First-principles data

We ran MS2 on V₃Bi₂ (space group R-3m) and found that its density of states N(E) averaged over approximately EF ± 0.4 eV is 0.827 states/eV per atom.

We ran r2SCAN on HfZrC₂ (space group R-3m) (+1% biaxial strain in the (0001) plane ({111} of the parent cubic lattice)) and found that its density of states N(E) averaged over approximately EF ± 0.4 eV is 0.132 states/eV per atom.

When a neutral vacant B site in Cr23C6-type Ni₂₃B₆ (cell size N_atoms = 29) is calculated with PBE (remark: doubtful), the density of states N(E) averaged over approximately EF ± 0.4 eV is 1.187 states/eV per atom, the near-EF spin polarization is -24.10 % and the cell spin magnetic moment is 3.748 μB.

We ran PBE on a C substitutional on N (next to 4 Hf and 2 Zr) in HfZr₂N₃ (space group I4/mmm) (x_C = 6.67%) and found that its density of states N(E) averaged over approximately EF ± 0.4 eV is 0.317 states/eV per atom.

When a C substitutional on N (site 1 of 3) in Ta₂Nb₃N₅ (space group Amm2) (x_C = 20%) is calculated with PBEsol (remark: doubtful), the density of states N(E) averaged over approximately EF ± 0.4 eV is 0.320 states/eV per atom.

We ran LDA on WGeSi (space group Cm) and found that its density of states N(E) averaged over approximately EF ± 0.4 eV is 0.196 states/eV per atom.

When As substituting for Ge (site 3 of 7) in Sn5Ge11 (space group Pmm2) (9.09% As) is calculated with RPBE+D3 (remark: doubtful), the density of states N(E) averaged over approximately EF ± 0.4 eV is 0.194 states/eV per atom.

When a P substitutional on O in rutile ruthenium oxide (substituted fraction x = 1/16) is calculated with PBEsol, the density of states N(E) averaged over approximately EF ± 0.4 eV is 0.638 states/eV per atom.

We ran MS2 on CaN2 (space group I4/mmm) and found that its density of states N(E) averaged over approximately EF ± 0.4 eV is 0.454 states/eV per atom.

We ran LDA on a 2D sheet of NiS (nickel monosulfide) and found that its density of states N(E) averaged over approximately EF ± 0.4 eV is 1.084 states/eV per atom.

When a Re substitutional on Mo in MoFe₂B₄ (space group Immm) (substituted fraction x = 1/5) is calculated with PBEsol, the density of states N(E) averaged over approximately EF ± 0.4 eV is 0.528 states/eV per atom, the near-EF spin polarization is -44.88 %, the cell spin magnetic moment is 5.744 μB and the maximum local spin moment is 0.593 μB.

In experiments on TiN (Fm-3m), the shear modulus is 210 GPa (polycrystal, 298 K), the Young's modulus is 440 GPa, the C11 is 631 GPa (cubic), the C12 is 165 GPa (cubic) and the C44 is 163 GPa (cubic). When rock-salt TiN (space group Fm-3m) is calculated with PBEsol, the density of states N(E) averaged over approximately EF ± 0.4 eV is 0.396 states/eV per atom, the isotropic shear modulus μ (Hill approximation) is 188.6 GPa, the Hill Young's modulus EH is 468.1 GPa, the c11 is 609.4 GPa, the c12 is 147.7 GPa and the c44 is 164.7 GPa.

When BaSrCuO3 (space group Pmmn) is calculated with PBE, the density of states N(E) averaged over approximately EF ± 0.4 eV is 0.129 states/eV per atom and the near-EF spin polarization is 9.31 %.

We ran r2SCAN on a Hf substitutional on Ta in θ-tantalum mononitride (substituted fraction x = 1/18) (remark: doubtful) and found that its density of states N(E) averaged over approximately EF ± 0.4 eV is 0.128 states/eV per atom.

We ran PBE on a neutral N vacancy in rock-salt ZrN (space group Fm-3m) (32-atom cell) and found that its density of states N(E) averaged over approximately EF ± 0.4 eV is 0.360 states/eV per atom.

When CoAl₃ (space group Pm-3m) is calculated with revPBE, the density of states N(E) averaged over approximately EF ± 0.4 eV is 0.390 states/eV per atom.